Computed values

DFT (PBEsol) run on NbRh, (001) slab, about 11 Å thick finished: lattice parameter a = 2.821 angstrom, unit-cell parameter b = 4.832 angstrom, average nearest-neighbor distance = 2.648 angstrom, height difference Δz between the highest and lowest atoms = 9.111 angstrom
r2SCAN meta-GGA run on Zn2SnSiAs4 (space group I-4), Ga_{Si} center, 1 in 4 finished: lattice parameter a = 5.722 angstrom, c = 11.46 angstrom, ⟨dNN⟩ (dopant site, 4-fold coordination) = 2.446 angstrom, relative variation of the volume per atom = 0.453 %
r2SCAN meta-GGA run on MgZn2S3 (space group I-4m2) finished: lattice parameter a = 3.869 angstrom, c = 16.46 angstrom
r2SCAN meta-GGA run on Zr3C2Si (space group P63/mmc) finished: lattice parameter a = 3.343 angstrom, c = 18.87 angstrom
r2SCAN meta-GGA run on Fe8Co7Ni (space group Fmmm), Ir substituting for Co (site 1 of 4), 1 in 14 finished: lattice parameter a = 8.072 angstrom, unit-cell parameter b = 8.077 angstrom, c = 11.39 angstrom, ⟨dNN⟩ (dopant site, 8-fold coordination) = 2.526 angstrom, relative variation of the volume per atom = 1.415 %
r2SCAN meta-GGA run on Cr2WMoC4 (space group Pmm2) finished: lattice parameter a = 2.737 angstrom, unit-cell parameter b = 2.821 angstrom, c = 9.691 angstrom
r2SCAN meta-GGA run on NbWTi2O8 (space group Pmmm) finished: lattice parameter a = 2.917 angstrom, unit-cell parameter b = 6.634 angstrom, c = 6.823 angstrom
r2SCAN meta-GGA run on Ga4Al2PSb5 (space group P3m1), Mg_{Ga} center (site 4 of 4), 1 in 12 finished: lattice parameter a = 4.249 angstrom, c = 21.21 angstrom, ⟨dNN⟩ (dopant site, 4-fold coordination) = 2.687 angstrom, relative variation of the volume per atom = 0.551 %
DFT (PBEsol) run on La5Sn3O (space group P63/mcm), Si_{Sn} center, 1 in 12 finished: lattice parameter a = 9.335 angstrom, c = 6.578 angstrom, ⟨dNN⟩ (dopant site, 13-fold coordination) = 3.487 angstrom, relative variation of the volume per atom = -1.298 %
r2SCAN meta-GGA run on A15 Nb3Ir, Ga_{Ir} center, 1 in 8 finished: lattice parameter a = 5.149 angstrom, ⟨dNN⟩ (dopant site, 12-fold coordination) = 2.876 angstrom, relative variation of the volume per atom = -0.061 %
r2SCAN meta-GGA run on stannite-type Cu2CdSiTe4, Ru_{Cd} center, 1 in 4 finished: lattice parameter a = 6.120 angstrom, c = 11.73 angstrom, ⟨dNN⟩ (dopant site, 4-fold coordination) = 2.576 angstrom, relative variation of the volume per atom = -1.912 %
r2SCAN meta-GGA run on In3AlN3P (space group Cm) finished: lattice parameter a = 7.290 angstrom, unit-cell parameter b = 7.158 angstrom, c = 6.063 angstrom, density = 5.688 g/cm^3, average nearest-neighbor distance = 2.062 angstrom, conventional unit cell angle β = 124.9 degrees
r2SCAN meta-GGA run on ZnS (space group P3m1), Mg substituting for Zn (site 5 of 8), 1 in 24 finished: lattice parameter a = 3.817 angstrom, c = 24.98 angstrom, ⟨dNN⟩ (dopant site, 4-fold coordination) = 2.421 angstrom, relative variation of the volume per atom = 0.638 %
r2SCAN meta-GGA run on ordered NbW0.25Mo0.75 (space group P4/mmm), Ta_{Mo} center (site 1 of 2), 1 in 12 finished: lattice parameter a = 3.225 angstrom, c = 12.91 angstrom, ⟨dNN⟩ (dopant site, 8-fold coordination) = 2.820 angstrom, relative variation of the volume per atom = 0.434 %
HSE06 hybrid DFT run on CdInGaSe2Te2 (space group C2) finished: lattice parameter a = 8.574 angstrom, unit-cell parameter b = 11.48 angstrom, c = 6.157 angstrom, density = 5.339 g/cm^3, average nearest-neighbor distance = 2.550 angstrom, mean separation ⟨d⟩ between cadmium and its 4 closest neighbors = 2.761 angstrom
r2SCAN meta-GGA run on TiAl2 (space group I41/amd), Ge_{Al} center (next to 6 Al and 6 Ti), 1 in 16 finished: lattice parameter a = 3.940 angstrom, c = 24.21 angstrom, ⟨dNN⟩ (dopant site, 12-fold coordination) = 2.833 angstrom, relative variation of the volume per atom = -0.308 %
DFT (PBEsol) run on CrRh2Te4 (space group C2/m) finished: lattice parameter a = 12.78 angstrom, unit-cell parameter b = 4.015 angstrom, c = 6.970 angstrom, density = 8.402 g/cm^3, average nearest-neighbor distance = 2.656 angstrom, conventional unit cell angle β = 121.9 degrees
r2SCAN meta-GGA run on AgCu5 (space group Cmmm) finished: lattice parameter a = 3.683 angstrom, unit-cell parameter b = 10.98 angstrom, c = 3.692 angstrom, density = 9.466 g/cm^3, average nearest-neighbor distance = 2.541 angstrom, shortest interatomic distance = 2.507 angstrom
r2SCAN meta-GGA run on BaZnO2 (space group Pnma), F_{O} center (3-fold site), 1 in 16 finished: lattice parameter a = 6.092 angstrom, unit-cell parameter b = 3.514 angstrom, c = 12.43 angstrom, ⟨dNN⟩ (dopant site, 3-fold coordination) = 2.421 angstrom, relative variation of the volume per atom = 1.949 %
HSE06 hybrid DFT run on wolframite-type ScTaO4, Pt_{Sc} center, 25% Pt finished: lattice parameter a = 4.789 angstrom, unit-cell parameter b = 5.722 angstrom, c = 5.100 angstrom, ⟨dNN⟩ (dopant site, 6-fold coordination) = 2.109 angstrom, relative variation of the volume per atom = 0.188 %
r2SCAN meta-GGA run on HfFeGa5 (space group P4/mmm) finished: lattice parameter a = 4.070 angstrom, c = 6.623 angstrom, density = 8.822 g/cm^3, average nearest-neighbor distance = 2.539 angstrom, mean separation ⟨d⟩ between hafnium and its 12 closest neighbors = 2.876 angstrom
r2SCAN+D3(BJ) run on TiSn3S7Te (space group P3m1), As_{S} center (site 2 of 7), 1 in 21 finished: lattice parameter a = 3.654 angstrom, c = 23.98 angstrom, ⟨dNN⟩ (dopant site, 3-fold coordination) = 2.661 angstrom, relative variation of the volume per atom = -0.265 %
r2SCAN+D3(BJ) run on In5Ga3TeSe7 (space group Pm), As_{Se} center (site 1 of 7), 3.57% As finished: lattice parameter a = 6.909 angstrom, unit-cell parameter b = 3.963 angstrom, c = 16.58 angstrom, ⟨dNN⟩ (dopant site, 3-fold coordination) = 2.578 angstrom, relative variation of the volume per atom = -0.568 %
HSE06 hybrid DFT run on AuOCl (space group R-3), P_{O} center, 1 in 12 finished: lattice parameter a = 13.86 angstrom, c = 6.542 angstrom, ⟨dNN⟩ (dopant site, 3-fold coordination) = 2.252 angstrom, relative variation of the volume per atom = 3.740 %